{"formula": "the gas-phase oxygen transfer Ru(CH3)Cp(CO) + N2O → RuO(CH3)Cp(CO) + N2", "xc": "ωB97X-D3(BJ)", "r_Ru–O (new bond in product 1) [Å]": 1.78, "Mayer bond order (MBO) of the newly formed Ru–O bond in the first product": 1.48, "net atomic charge of Ru in the first product by Hirshfeld partitioning [e]": 0.46}